r2SCAN predicts that Nb2MnFeIr2Al2 (space group P-4m2) (+1.5% biaxial strain in the (001) plane) has a volume of 15 Å³/atom.

PET-OMat-S (machine-learned potential) predicts that rhombohedral Ti3Co4Pt intermetallic (space group No. 166) (remark: without LO-TO splitting) has a highest optical phonon frequency at Γ of 310 cm-1.

DD-PBE0 gives trigonal beryllium cadmium telluride Be4CdTe5 (space group No. 156) a calculated Eg^dir of 1.948 eV.

PBEsol gives zinc-blende magnesium telluride (+1% biaxial strain in the (110) plane) a strain energy per atom of 1.147 meV per atom and an average in-plane stress (σxx + σyy)/2 (tensile > 0) of 0.566 GPa.

PBEsol predicts that Ni8Cd (space group I4/mmm) has a density of electronic states g(E) within roughly 0.2 eV on either side of the Fermi level of 1.731 states/eV per atom, a spin polarization ratio near the Fermi energy of -74.81 %, a G_VRH of 83.94 GPa, an aggregate Young's modulus Y (VRH) of 220.9 GPa, a C11 of 325.6 GPa and a C12 of 105.9 GPa.

r2SCAN predicts that orthorhombic SrNiPdAlSi (space group No. 28) (on the lattice of SrNiPdGaSi) has a mean nearest-neighbor separation of 2.566 angstrom and an average Al-site bond length (7 nearest neighbors) of 2.699 angstrom.

PBEsol predicts that cubic Tl3PoF (space group No. 221) (remark: without LO-TO splitting) has a highest optical phonon frequency at Γ of 140 cm-1.

r2SCAN gives monoclinic barium strontium cadmium telluride BaSr2CdTe4 (space group No. 10) a formation enthalpy of -1.6 eV atom⁻¹.

PBE0@PBE predicts that trigonal indium gallium aluminum nitride InGa2Al3N6 (space group No. 156) (-0.75% biaxial strain in the (0001) plane) has a calculated Eg^dir of 2.976 eV.

PBEsol predicts that γ′-trinickel aluminide (space group No. 221) has a formation enthalpy of -0.4 eV atom⁻¹. Measurements on it find a formation enthalpy of -36.6 kcal/mol (L1_2).

PBEsol gives rhombohedral LaCaPS (space group No. 166) a reciprocal of the direction-averaged inverse hole effective mass of 1.035 m_e, a G_VRH of 17.56 GPa, an aggregate Young's modulus Y (VRH) of 47.93 GPa, a C11 of 86.20 GPa and a C12 of 65.28 GPa.

r2SCAN predicts that Ag3InAl2Se6 (space group I-4) (at 6 GPa) has a calculated E_gap of 1.5 eV.